First-principles data

KSn₃SbTe₅ in Cm, #8 was studied in r2SCAN meta-GGA, where its ΔEf equals -0.38 eV per atom.
Within r2SCAN meta-GGA, Li₂Pt₂ZnGe₂ in Pmm2, #25 is found to have a net magnetization of 0.00 μ_B/atom.
CaPdP in P6̄m2, #187 (wavelength: 633, thickness: 10) was studied in r2SCAN meta-GGA, where its minimum plasma frequency over polarization directions equals 2.56 eV, its transparency bandwidth above the lowest plasmon energy equals 0.00 eV, its power reflection coefficient at 633 nm equals 43 %, its −Re(ε)/Im(ε) at a wavelength of 633 nm equals 0.00, its lightness index L* equals 72 and its CIELAB red–green component equals 0.00.
CsBrCl₄ in P6₃/mmc, #194 was studied in r2SCAN meta-GGA, where its atomic volume equals 35.0 Å³/atom.
Within r²SCAN, from the optical spectrum, ZnAl in R3̄m, #166 is found to have an intraband plasma energy ħω_p of 10.43 eV.
Within r²SCAN+rVV10, HfBeB in P6̄m2, #187 is found to have a ΔEf of -0.67 eV per atom.
ordered Hg₀.₂₅Zn₀.₇₅Se in P4̄3m, #215 was studied in r2SCAN meta-GGA, where its theoretical energy band gap equals 1.08 eV.
Within r2SCAN meta-GGA, LuYRh₂ in Fm3̄m, #225 is found to have a net magnetization of 0.00 μ_B/atom.
CaMnZnP2 in P3m1 was studied in r2SCAN meta-GGA, where its mh* along the heaviest direction equals 1.00 m0, its VB1–VB2 splitting at the VBM equals 0.22 eV, its smallest vertical gap to the next band up among states near the conduction band edge equals 0.19 eV and its closest approach in energy of the top valence band to the next lower band around the VBM equals 0.15 eV.
Within r2SCAN meta-GGA, SrPbBr₂F₂ in P4mm, #99 is found to have a ΔEf of -2.62 eV per atom.
Within r2SCAN meta-GGA, LiHg₃ in P6₃/mmc, #194 is found to have an atomic volume of 21.5 Å³/atom.
Na2Si2Se5 in Cmcm was studied in HSE06 hybrid DFT, where its theoretical minimum direct band gap equals 3.55 eV.
Within r²SCAN+rVV10, LiMnBi in P4/nmm, #129 is found to have a largest local moment of 4.31 μ_B, a volume magnetization μ0M of 0.00 T and an energy advantage of parallel spin alignment over the best alternative arrangement of -262 meV per magnetic atom.
TlAcTe₂ in R3̄m, #166 (gap: HSE06, wavelength: 589, thickness: 500) was studied in PBE with spin-orbit coupling, by independent particles and with the shift to HSE06's gap, where its independent-particle electronic dielectric constant ε∞ with SOC equals 8.80.
Within G₀W₀@r²SCAN, Hg₂Br in C2/m, #12 (start: r²SCAN) is found to have a lowest direct r2SCAN+G0W0 bandgap of 1.25 eV and an energy of the minimum direct gap above Eg in r²SCAN-based G₀W₀ of 0.44 eV.
europium hexaboride in Pm3̄m, #221 was studied in DFT (PBEsol), where its Hubbard-I promotion energy of an f electron into empty conduction states equals 1.1 eV.
Within r2SCAN meta-GGA, CaYH₃F in R3m, #160 is found to have a density of 3.31 g cm⁻³, an energy above the lowest-energy combination of other phases of 84 meV/atom, a cohesive energy of the solid of 3.89 eV per atom and a N(EF) of 0.21 per eV per atom.
Within Boltzmann equation in r²SCAN, CsNbMoN4 in P63 (temperature: 300) is found to have a κl,avg (300 K, phonon BTE, r2SCAN) of 1.72 W/mK, a smallest principal value of the lattice thermal conductivity tensor at 300 K from the Boltzmann transport equation with r²SCAN of 1.36 W/mK and a lattice thermal conductivity anisotropy ratio κ_max/κ_min at 300 K (BTE, r2SCAN) of 1.79.
Na₂Li₃Cu₂Ge₂ in P3̄m1, #164 was studied in DFT (PBE), where its atomic volume equals 17.4 Å³/atom.
Within r²SCAN+rVV10, NaCaTaSeS3 in Pnma is found to have a net magnetization of 0.00 μ_B/atom.
Within r²SCAN+rVV10, alpha-tellurium dioxide is found to have a minimum optical phonon frequency at q = 0 of 59 cm-1 and a highest zone-centre phonon wavenumber with the longitudinal-optical (LO) correction of 800 cm-1.
ordered AgGaTe₀.₅Se₁.₅ in C2, #5 was studied in HSE06 with spin-orbit coupling, where its overall uniaxial spin fraction at the valence band maximum in HSE06 equals 71 % and its valley splitting at the valence band maximum (HSE06) equals 0.000 meV.
Within a calculation of effective masses (r²SCAN on HSE06's structure, without spin-orbit coupling), KNbS₂ in P6₃/mmc, #194 is found to have an average hole effective mass of 0.54 m0, an electron effective mass for density of states calculations of 3.84 m0, an effective electron mass mn* in the direction of lowest mass of 0.59 m0, a largest principal value of the conduction-band effective mass tensor of 1.21 m0, an energy separation to the next conduction band at the CBM of 0.54 eV and a DOS effective mass md* for holes of 0.54 m0.
Within r²SCAN+rVV10 with independent particles and HSE06's gap, where absorption reaches 1 per μm, ordered CsBr₂.₂₅Cl₀.₇₅ in Pm, #6 (gap: HSE06, wavelength: 589, thickness: 500) (remark: by direct transitions alone, 0.06 eV above the indirect gap) is found to have a threshold energy hν for an absorption coefficient of 1 per micron of 3.47 eV.
Ca₃PN in R3̄c, #167 was studied in r²SCAN+rVV10, where its ΔEf equals -1.27 eV per atom.
YMgIn in P6̄2m, #189 was studied in phonons alone in r²SCAN, at 300 K, where its r2SCAN electron mean free path at 300 K equals 26.1 nm.
Li₈CuN₃ in P6/mmm, #191 was studied in r²SCAN+rVV10, where its ΔEf equals -0.42 eV per atom.
GeTaS₂ in P6₃/mmc, #194 (wavelength: 633, thickness: 10) was studied in r²SCAN, from the optical spectrum, where its intraband plasma energy ħω_p equals 4.25 eV.
Within r2SCAN meta-GGA, KNa₂Bi₃F₁₂ in P3, #143 is found to have a density of 6.33 g cm⁻³, an energy above the lowest-energy combination of other phases of 3 meV/atom and a cohesive energy of the solid of 3.90 eV per atom.
Within r2SCAN meta-GGA, CuAsP in P21/c is found to have a net magnetization of 0.00 μ_B/atom.
La₂Ni₂Zn in Immm, #71 was studied in r2SCAN meta-GGA, where its bulk resistivity at room temperature equals 78.8 uOhm cm.
Within r²SCAN, an upper bound, Li₃YF₆ in R3, #146 is found to have a polar well depth of -10.7 meV/atom and a polarisation reversal barrier of 23.3 meV/atom.